Simulation summary

Compound  Symmetry  Case  Functional  Remark  Result  measured
stannite copper zinc germanium sulfide  I-42m  -  RS-DDH  -  calculated widest gap near the Fermi level 1.490 eV; calculated gap between filled and empty levels 1.490 eV  band gap 2.25 eV (stannite, 300 K, direct)
CoNiInSb  Pmma  -  r2SCAN+rVV10  -  density of states within about 0.4 eV of the Fermi level 0.541 states/eV per atom; spin polarisation near the Fermi level -19.15 %; largest spin moment on one atom 1.313 μB  -
ZnHgIn8Sb8Se2  Cm  -  DFT (r2SCAN)  doubtful: it includes the strain energy of another functional's geometry  formation energy -0.27 eV/atom  -
Zr2C  P-3m1  Ti substituting for Zr, 5.56% Ti  DFT (r2SCAN)  -  density of states within about 0.4 eV of the Fermi level 0.744 states/eV per atom  -
ordered Mg0.25Cd0.75O  Cmmm  H_i⁰ defect, pure-element reservoirs, 32-atom supercell  DFT (LDA)  doubtful: it includes the strain energy of another functional's geometry  formation energy 0.25 eV  -
Bi3Sb5O14  P1  -  GAM  doubtful: it includes the strain energy of another functional's geometry  formation energy -1.14 eV/atom  -
TiNb4Ge3  I4/mcm  -  DFT-PBEsol  -  bulk modulus 187 GPa  -
Ti2WRh  P4/mmm  (1 1 0) surface plane, 8.7 Å thick layer  DFT (LDA)  -  work function 4.70 eV  -
MnPdGa2  P4/mmm  -  hybrid DFT (HSE06)  -  magnetic moment 0.80 μB/atom  -
TaNi3  P63/mmc  Ta_Ni⁰ defect, 24-atom supercell  DFT (r2SCAN)  -  density of states within about 0.4 eV of the Fermi level 0.583 states/eV per atom  -
Ba6ZrO8  I4/mmm  -  HSE12  -  calculated widest gap near the Fermi level 4.402 eV; calculated gap between filled and empty levels 4.402 eV  -
Zr4ZnIn  C2/m  -  MACE-MPA-0 (machine-learned potential)  -  volume 21.5 Å³/atom  -
Sn4SbP2  R-3m  -  DFT-PBEsol  -  volume 24.5 Å³/atom  -
CoGa2  Fddd  -  DFT-PBEsol  -  elastic Debye temperature 346.0 K  -
MgHfCuZn  F-43m  V_Mg⁰ defect, pure-element reservoirs, 32-atom supercell  hybrid DFT (HSE06)  doubtful: it includes the strain energy of another functional's geometry  formation energy 2.32 eV  -
CaIrFeGe2  I-4m2  -  DFT-PBEsol  -  lattice constant a 4.058 Å; lattice constant c 10.26 Å; density 8.518 g/cm³; mean distance to the nearest neighbour 2.544 Å; shortest distance between two atoms 2.392 Å  -
MgRhSi2  Cmcm  neutral Rh-on-Si antisite, 32-atom cell, from the pure elements  r2SCAN+SOC  doubtful: it includes the strain energy of another functional's geometry  formation energy 0.05 eV  -
LaN2  C2/c  -  DFT-PBEsol  -  density of states within about 0.2 eV of the Fermi level 0.502 states/eV per atom; shear modulus (Hill average) 46.58 GPa; Young's modulus (Hill average) 122.4 GPa; Poisson's ratio (Hill average) 0.314; longitudinal speed of sound in a polycrystal 5.137 km/s; transverse speed of sound in a polycrystal 2.673 km/s  -
V3Mn2Fe  P4/mmm  Cr_Mn defect, substitution level 1/8  DFT-PBEsol  doubtful  net spin moment of the cell 0.983 μB  -
Ti3W3Al2  R32  (10-10) surface, 6.1 Å film  HSEsol  -  calculated band gap 0.00 eV  -
Cd2Hg2SSe3  P3m1  (11-20) surface plane, 6.4 Å thick layer  DFT (r2SCAN)  -  calculated smallest direct gap 1.795 eV  -
CoTi2S4  C2/m  (001) surface, 15.3 Å film  DFT (r2SCAN)  -  surface energy 1.69 J/m2  -
Pb2TiNbO6  P4/mmm  Sb_Pb defect, substitution level 1/8  PET-OMat-S (machine-learned potential)  -  substitution energy 1.57 eV  -
LaPdPb  P-62m  -  vdW-DF3-opt2  -  density of states within about 0.2 eV of the Fermi level 0.370 states/eV per atom  -
NbVO5  C2/m  Mo_Nb defect, substitution level 1/6  rVV10  -  net spin moment of the cell 1 μB; largest spin moment on one atom 0.316 μB  -
Ti2Rh2CoCuAl2  P-4m2  Ni_Co defect, substitution level 1/4  DFT (r2SCAN)  -  substitution energy 0.18 eV  -
Zn3HgSSe3  Pm  -  DFT-PBEsol  -  density 5.989 g/cm³; mean distance to the nearest neighbour 2.412 Å; lattice constant a 6.634 Å; lattice constant b 4.000 Å; lattice constant c 6.956 Å; β of the conventional cell 90.00 °  -
antimony telluride  P-3m1  -  rVV10  -  formation energy -0.11 eV/atom  Sb2Te3 (rhombohedral, R-3m): formation enthalpy -56.5 kJ/mol (298 K)
Ba2MgS2I2  I4/mmm  (1 0 0) surface plane, 12.4 Å thick layer  DFT-PBEsol  -  surface energy 0.45 J/m2  -
TiNbAlC  P-3m1  Hf_Ti defect, substitution level 1/8  SevenNet-l3i5 (machine-learned potential)  -  substitution energy 0.23 eV  -
CoAg3Cu2  C2/m  (1 1 0) surface plane, 10.3 Å thick layer  hybrid DFT (HSE06)  doubtful: it includes the strain energy of another functional's geometry  surface energy 1.12 J/m2  -
calcium tungstate  P2/c  (0 1 0) surface plane, 5.8 Å thick layer  MGGAC  -  ionization potential 8.10 eV  -